First-principles data

[HSE06] molybdenite (MoS2) (space group P63/mmc), point defect Ga_{Mo} (remark: a lower state may be missing; not checked against measurements): lowest stable charge = -2 e
[r2SCAN with HSE06 band edges] 3C-SiC, point defect Ir_{Si}: lowest stable charge = 0.00 e
[HSE06] HfZrO4 (space group P-1), point defect N_{i}, alloy with ordered site occupancies (remark: a lower state may be missing; the guest may have taken a host atom's site; a further charge may be stable; this method missed its lab check): lowest stable charge = -3 e
[DD-RSH-CAM] α-Si3N4, point defect B_{N}, lattice site of multiplicity 2 and Wyckoff letter a, bonded to 3 Si, bond lengths averaging 1.73 Å: lowest stable charge = -2 e